{"compound": "Sr3Ni4Sb4", "space_group": "I-42m", "system": "neutral Ni vacancy, 33-atom cell", "method": "PBEsol+DMFT", "largest long-lived d-shell local moment in the paramagnetic state [μ_B]": 0.129, "maximum equal-time d-shell moment [μ_B]": 0.978}